DFT results

Calculations on tellurium incorporated on the phosphorus sublattice in Ag1 Cu5 P1 (P4/mmm, tetragonal) (substituted fraction x = 1/4) with r2SCAN+D3(BJ)-ATM yield a D(E) averaged from about 0.4 eV below to about 0.4 eV above EF of 0.319 states/eV per atom.
With DFT-PBEsol, we obtain for Hf2VCN2 (P3m1) a ΔEf of -1.37 eV/atom.
Calculations on BaCa2Mg (P4/mmm) with DFT-PBEsol yield a cell volume per atom of 39.8 Å³ per atom.
Calculations on Al2 As7 Ga5 In1 Sb1 (Pm, monoclinic) with MACE-MPA-0+D3(BJ) (machine-learned potential) yield a cell volume per atom of 24.2 Å³ per atom.
With DFT-HSE06, we obtain for B1 Rb1 S3(001) (P2_1/c, monoclinic) (slab thickness = 5.6 Å) a mean NN distance of 2.145 Å, a distance between the top and bottom atomic planes of the slab of 6.496 Å and a shortest nearest-neighbor distance of 1.751 Å.
With DFT-r2SCAN, we obtain for Ca3 O4 Zn1 (Pmn2_1, orthorhombic) an a-axis lattice constant of 7.629 Å, a b of 6.614 Å and a unit-cell parameter c of 4.788 Å.
Calculations on Ta2VO6 (Cm) with BEEF-vdW yield a total magnetic moment per atom of 0.33 Bohr magnetons per atom.
Calculations on Cl2 Hf1 I4 Zr1 (C2, monoclinic) with TM (remark: doubtful) yield a D(E) averaged from about 0.4 eV below to about 0.4 eV above EF of 0.525 states/eV per atom.